Computed values

rhombohedral Al2 Cu4 Pt1 (R-3m); r2SCAN; E_f: -0.39 eV/atom
monoclinic Nb1 S4 Se2 Ta1 (P21/m); r2SCAN+rVV10; mass per unit volume: 5.85 g/cm3; energy above the lowest-energy combination of other phases: 22 meV per atom; energy of cohesion: 4.99 eV/atom; electronic DOS g(EF): 0.33 per eV per atom
orthorhombic Al1 P1 S4 Zn4 (Imm2); r2SCAN; E_f: -0.93 eV/atom
tetragonal Ag1 Ge1 In1 Se4 (I-4); r2SCAN+rVV10; E_f: -0.41 eV/atom